Simulation summary

InGaS2 in P3m1 | LDA | hole mass (harmonic mean over directions) 0.270 m_e | shear modulus (Hill average) 20.82 GPa | Young's modulus (Hill average) 52.23 GPa | elastic constant C11 98.52 GPa | elastic constant C12 31.88 GPa
Sc2TaNbO8 in P2 | PBEsol (remark: doubtful) | hole mass (harmonic mean over directions) 2.664 m_e
cubic Li12BiSb3 in Pm-3m, cubic | r²SCAN | hole mass (harmonic mean over directions) 0.280 m_e | energy of mixing from Li3Sb and Li3Bi in the Fm-3m structure 0.575 meV/atom
cubic aluminum orthoarsenate in F-43m, cubic | r2SCAN-L (remark: doubtful) | hole mass (harmonic mean over directions) 1.873 m_e
Cd2HgZn3S6 in P3m1 | r2SCAN+SOC | hole mass (harmonic mean over directions) 0.501 m_e
cubic ZrPtGe in F-43m, cubic | PBEsol | hole mass (harmonic mean over directions) 0.394 m_e
tetragonal InGa2PAs2 in I-4m2, tetragonal | r²SCAN | hole mass (harmonic mean over directions) 0.130 m_e
monoclinic Rb2LaScS4 in P2/m, monoclinic | r2SCAN+D3(BJ)-ATM | hole mass (harmonic mean over directions) 0.679 m_e
Sr2ScAgO4 in P4/mmm | TASK | hole mass (harmonic mean over directions) 0.971 m_e
LaScNb2O8 in I-4 | r²SCAN | hole mass (harmonic mean over directions) 1.729 m_e
Cs3Na3P2 in R-3m | BLYP (remark: doubtful) | hole mass (harmonic mean over directions) 2.089 m_e
cubic Ti4PdPt3Ge4 in P-43m, cubic | r²SCAN | hole mass (harmonic mean over directions) 0.653 m_e | highest zone-centre vibration of the computed cell 290.8 cm⁻¹ | energy of mixing from TiPtGe and TiPdGe in the F-43m structure 0.998 meV/atom
Sr4Zr3PbO12 in Im-3m | r²SCAN (remark: doubtful) | hole mass (harmonic mean over directions) 1.293 m_e
tetragonal Ba2AlGa3Te8 in P-42m, tetragonal | N12 | hole mass (harmonic mean over directions) 0.309 m_e | highest zone-centre vibration of the computed cell 318.5 cm⁻¹ | energy of mixing from BaAl2Te4 and BaGa2Te4 in the P4/nbm structure 1.922 meV/atom
monoclinic Pb5S4Te in C2/m, monoclinic | r²SCAN (remark: doubtful) | hole mass (harmonic mean over directions) 0.158 m_e
orthorhombic Sr4SeTe3 in Cmmm, orthorhombic | PBEsol | hole mass (harmonic mean over directions) 0.367 m_e | shear modulus (Hill average) 23.36 GPa | Young's modulus (Hill average) 58.09 GPa | Poisson's ratio (Hill average) 0.243 | longitudinal speed of sound in a polycrystal 3.751 km/s